First-principles data

(10-11) SrOs2O6 surface (space group P-31m), 6.8 Å film by HISS+SOC (remark: doubtful: it includes the strain energy of another functional's geometry) → surface energy σ 0.52 J/m2
(001) Ca2LaSbO6 surface (space group P21/c), 8.2 Å film by PBEsol+D3 (remark: doubtful: it includes the strain energy of another functional's geometry) → surface energy σ 1.41 J/m2
(10-10) MgHfAs2 surface (space group R-3m), 5.5 Å film by r2SCAN (remark: doubtful: it includes the strain energy of another functional's geometry) → surface energy σ 1.14 J/m2
(10-10) La3Rh2In3 surface (space group P-62m), 6.6 Å film by r2SCAN → surface energy σ 0.90 J/m2
HgZn4S3Te2 (space group R3m), (11-20) surface, 6.1 Å film by HSE06 (remark: doubtful: it includes the strain energy of another functional's geometry) → surface energy σ 0.24 J/m2
(001) SrMoO4 surface (space group P21/c), 10.5 Å film by PBEsol (remark: doubtful: the cell isn't fully relaxed) → surface energy σ 0.33 J/m2
(10-10) Y3Au5 surface (space group P-62m), 6.3 Å film by r2SCAN+SOC (remark: doubtful: it includes the strain energy of another functional's geometry) → surface energy σ 1.31 J/m2
(010) MgCd5Te6 surface (space group Cm), 6.9 Å film by r2SCAN → surface energy σ 0.29 J/m2
(110) ThRhSb surface (space group F-43m), 11.7 Å film by MACE-MPA-0 (machine-learned potential) → surface energy σ 1.08 J/m2
(110) TaPt surface (space group Pmma), 9.5 Å film by AM05 (remark: doubtful: it includes the strain energy of another functional's geometry) → surface energy σ 2.93 J/m2
(100) Mg2ZnN2 surface (space group C2/m), 13.9 Å film by rev-vdW-DF2 (remark: doubtful: it includes the strain energy of another functional's geometry) → surface energy σ 1.22 J/m2
(010) Sr4Cu2Al3 surface (space group C2/m), 6.0 Å film by LDA → surface energy σ 0.98 J/m2